Hf3CN2 (C2/c), F replacing N (site 1 of 2), 1 in 12 / r2SCAN+D3(BJ)-ATM / D(E) averaged from about 0.4 eV below to about 0.4 eV above EF: 0.239 states/eV per atom
HfSiC2 (P3m1) / GGA-PBE / bulk modulus B: 167 GPa
RuFe2Ni (P4/mmm) / MACE-MPA-0 (machine-learned potential) (remark: without LO-TO splitting) / top zone-centre optical mode: 208 1/cm
SiC (silicon carbide) (Pmma), P replacing Si (next to 4 C), 1 in 16 / r²SCAN (remark: doubtful: it includes the strain energy of another functional's geometry) / substitution energy: 1.88 eV
Ni4GeSi3 (R3), Sb substituting for Ge, 1 in 4 / GGA-PBEsol / D(E) averaged from about 0.4 eV below to about 0.4 eV above EF: 0.414 states/eV per atom
In4Te2SeS (Cm) / r2SCAN+D3(BJ) / average spacing between adjacent layers: 8.601 angstrom
(100)-oriented Si3CGe2 surface (Imm2), 3.6 Å film / GGA-PBE / valence band maximum below the vacuum level: 4.98 eV
ordered Mg0.5Zn0.5O (Cmmm) / GGA-PBE (remark: doubtful: it includes the strain energy of another functional's geometry) / heat of formation: -2.05 eV per atom
(11-20)-oriented Si3C surface (R3m), 4.9 Å film / r²SCAN / work function φ: 5.20 eV
(010)-oriented ordered Hf0.5Ti0.5O2 surface (P21/m), 3.6 Å film / GGA-PBE / E_vac − E_CBM: 4.00 eV
CeIr2Si2 (Cmme), Ge replacing Si (5-fold site), 1 in 12 / r²SCAN / D(E) averaged from about 0.4 eV below to about 0.4 eV above EF: 0.779 states/eV per atom / spin polarization near the Fermi level: 34.10 % / maximum local spin moment: 0.555 μB
ordered Al0.8In0.2P0.6Sb0.4 (Cm) / r²SCAN / volume: 24.8 Å3/atom